Calculated properties

crystal, symmetry, case, method, remark, result
Ga2P4Sr3, Pnnm, hole carriers, HSE06 + SOC, -, highest power factor over relaxation time (300 K) 5.9 ×10¹⁰ W/(m K² s); highest power factor over relaxation time (600 K) 14 ×10¹⁰ W/(m K² s); highest power factor over relaxation time (900 K) 23 ×10¹⁰ W/(m K² s)
orthorhombic SiSe2, Ibam, holes, r²SCAN + SOC, -, highest power factor over relaxation time (300 K) 11 ×10¹⁰ W/(m K² s); highest power factor over relaxation time (600 K) 24 ×10¹⁰ W/(m K² s); highest power factor over relaxation time (900 K) 32 ×10¹⁰ W/(m K² s)
Ba4O12TiZr3, I4mm, free carriers (electrons), r²SCAN + SOC, -, "highest power factor over relaxation time (with a coefficient of at least 100 microvolt per K, 300 K) 16 ×10¹⁰ W/(m K² s)"
CsV3O8, P21/m, electrons, r²SCAN + SOC, -, highest power factor over relaxation time (300 K) 6.5 ×10¹⁰ W/(m K² s); highest power factor over relaxation time (600 K) 11 ×10¹⁰ W/(m K² s); highest power factor over relaxation time (900 K) 12 ×10¹⁰ W/(m K² s)
BBr2KO3Zn2, R32, free carriers (electrons), r²SCAN + SOC, -, highest power factor over relaxation time (300 K) 2.8 ×10¹⁰ W/(m K² s); highest power factor over relaxation time (600 K) 7.6 ×10¹⁰ W/(m K² s); highest power factor over relaxation time (900 K) 13 ×10¹⁰ W/(m K² s)
Cu2BeSiS4, I-42m, electrons, r²SCAN + SOC, -, highest power factor over relaxation time (300 K) 23 ×10¹⁰ W/(m K² s); highest power factor over relaxation time (600 K) 74 ×10¹⁰ W/(m K² s); highest power factor over relaxation time (900 K) 120 ×10¹⁰ W/(m K² s)
KOTl, C2/m, free carriers (electrons), HSE06 + SOC, -, highest power factor over relaxation time (300 K) 5.3 ×10¹⁰ W/(m K² s); highest power factor over relaxation time (600 K) 14 ×10¹⁰ W/(m K² s); highest power factor over relaxation time (900 K) 24 ×10¹⁰ W/(m K² s)
CdS2Zn, Pmc21, hole carriers, HSE06 + SOC, -, "highest power factor over relaxation time (with a coefficient of at least 100 microvolt per K, 300 K) 7.8 ×10¹⁰ W/(m K² s)"
Cl4SrZn, I41/a, free carriers (electrons), r²SCAN + SOC, -, highest power factor over relaxation time (300 K) 14 ×10¹⁰ W/(m K² s); highest power factor over relaxation time (600 K) 34 ×10¹⁰ W/(m K² s); highest power factor over relaxation time (900 K) 45 ×10¹⁰ W/(m K² s)
AlBiO3, Pmc21, hole carriers, r²SCAN + SOC, -, "highest power factor over relaxation time (with a coefficient of at least 100 microvolt per K, 300 K) 3.5 ×10¹⁰ W/(m K² s)"
BrF6K, R-3m, free carriers (electrons), HSE06 + SOC, -, highest power factor over relaxation time (300 K) 17 ×10¹⁰ W/(m K² s); highest power factor over relaxation time (600 K) 20 ×10¹⁰ W/(m K² s); highest power factor over relaxation time (900 K) 19 ×10¹⁰ W/(m K² s)
hexagonal H3Tb, -, hole carriers, HSE, -, highest power factor over relaxation time (300 K) 2.4 ×10¹⁰ W/(m K² s); highest power factor over relaxation time (600 K) 6.8 ×10¹⁰ W/(m K² s); highest power factor over relaxation time (900 K) 12 ×10¹⁰ W/(m K² s)
As4Be2SiSn, I-4, hole carriers, HSE06 + SOC, -, highest power factor over relaxation time (300 K) 6.6 ×10¹⁰ W/(m K² s); highest power factor over relaxation time (600 K) 26 ×10¹⁰ W/(m K² s); highest power factor over relaxation time (900 K) 54 ×10¹⁰ W/(m K² s)
BaPt2P3, P21/c, holes, r²SCAN + SOC, "The undoped crystal's own electrons and holes change the coefficient by 10 μV/K or more up to 10¹⁸ per cm³ at 300 K, up to 10²⁰ at 600 K and up to 10²⁰ at 900 K, and the second set's often at heavier doping and lower temperature too. Those values hang on the gap, and on giving electrons and holes the same relaxation time. r2SCAN usually makes a gap too narrow. HSE06 gives these bands a gap of 0.46 eV", "highest power factor over relaxation time (with a coefficient of at least 100 microvolt per K, 300 K) 9.5 ×10¹⁰ W/(m K² s)"
Ga2STe3Zn, P1, hole carriers, r²SCAN + SOC, -, "highest power factor over relaxation time (with a coefficient of at least 100 microvolt per K, 300 K) 5.1 ×10¹⁰ W/(m K² s)"
AsBe2P3Si2, C2, free carriers (electrons), HSE06 + SOC, -, highest power factor over relaxation time (300 K) 6.5 ×10¹⁰ W/(m K² s); highest power factor over relaxation time (600 K) 25 ×10¹⁰ W/(m K² s); highest power factor over relaxation time (900 K) 52 ×10¹⁰ W/(m K² s)